| compound | space group | system | theory | remark | conduction-band effective mass [m_e] |
|---|---|---|---|---|---|
| HfZrN2Br2 | - | free-standing 2D crystal, uniaxially strained in-plane by +1.5%, normal to a shortest lattice vector | PBE | - | 0.60 |
| rhombohedral InAl3O6 | No. 146 | constrained to the InGa3O6 lattice | LDA | - | 0.31 |
| Mg2Zn3S4Se | R3m | +3% biaxial strain in the (0001) plane | PBEsol | - | 0.17 |
| monoclinic Ga3SbN4 | No. 8 | constrained to the Ga3AlN4 lattice | PBEsol | - | 0.44 |
| tetragonal ZnP4 | No. 92 | under uniaxial strain of -1.2% in the [100] direction | PBEsol | doubtful | 0.72 |
| monoclinic SnSiO3 | No. 13 | - | r2SCAN+rVV10 | - | 0.36 |
| Mg3F2Br4 | I4/mmm | +2.4% biaxial strain in the (001) plane, other dimensions held | RPBE | - | 0.38 |
| orthorhombic Al3B5N8 | No. 44 | - | r2SCAN | - | 0.58 |